DFT results

formula  space group  case  theory  remark  result
Cu  Fm3̄m  in tension along [111], other stresses relaxed  r²SCAN  not checked against measurements; approximate; only a few wavevectors were tested  ideal strength (true stress, limited by elastic instability) 19.1 GPa; nominal tensile strain at the onset of instability 11.5 %
amorphous HfO2 with 6.7 OH per nm²  -  reaction [C4H9S]* + HfCp2Me2 → Me* + [C4H9S]Hf(C5H5)2Me (HfCp2Me2 = bis(cyclopentadienyl)dimethylhafnium) at a full inhibitor layer of butanethiol (bound by BuSH + OH* → C4H9S* + H2O; 3.3 per nm²), less one molecule per cell,, 1.19 nm² cell  HSE06-D3(BJ)//r2SCAN+rVV10  not checked against measurements; one patch of a glass that a learned potential made  reaction energy from the separated reactants to the adsorbed products 0.18 eV; ΔEr for non-interacting reactants going to non-interacting products 1.68 eV
CH3F adsorbed on Al-terminated Al3Ti(110)  -  -  detailed balance with unit sticking on optB88-vdW//rev-vdW-DF2  the same calculation in rev-vdW-DF2 missed its lab check on binding energies  desorption rate constant at 200 °C, log10(k/s⁻¹) 12.0; desorption rate constant at 300 °C, log10(k/s⁻¹) 12.3; desorption rate constant at 400 °C, log10(k/s⁻¹) 12.5
W at the coincidence interface of Ru(0001) with N-terminated WC-type TaN(0001)  -  one solute atom per 1.01 nm², matched at 16:13 surface cells, rotated by 13.9°, TaN strained by 2.2% and 2.2%  r²SCAN  not checked against measurements; an idealized interface, with no sites tried inside the TaN; may not be fully relaxed; the fracture surfaces are metastable  ΔE_seg^s, bulk Ru substitutional site → TaN fracture surface (negative if segregation is favored) -0.01 eV
reaction Si(CH3)2(OC(CF3)(CHC(CF3)(O)))* → hfac* + Si(CH3)2* on Ru(0001)  -  hfac: hexafluoroacetylacetonate  optB88-vdW//rev-vdW-DF2  not checked against measurements  reaction energy for separately adsorbed reactants and products 0.17 eV
the gas-phase dissociative electron attachment e⁻ + Ta(OEt) → Ta + OEt⁻  -  -  ωB97M-V//ωB97X-D3(BJ)  not checked against measurements; includes a large, rough spin-orbit shift; an atom's spin-orbit lowering may be too small  thermodynamic energy threshold E_thr at 0 K 2.67 eV
interface model of monoclinic HfO₂(001) on a-SiO₂  -  O atom (bonded to 1 H at 0.98 Å and 3 Hf at 2.13 to 2.55 Å; bonded to the added H; 3.1 Å into the monoclinic HfO2 from the interface) at an O vacancy with added 2 H (charge +4; 1.6 Å into the monoclinic HfO2 from the interface) in a stack  r2SCAN ΔSCF on HSE06 geometries  atoms' shifts narrowly missed their lab check; one small model of the interface; the passivant doesn't stay bonded at the defect  shift in the oxygen 1s binding energy from its average in the interior of the monoclinic HfO₂ in the structure without the defect 3.50 eV
ferroelectric LiTaO₃  -  Ru atom occupying a Li lattice site (Ru_{Li})  r2SCAN with HSE06 band edges  a further charge may be stable  lowest stable defect charge state -1 e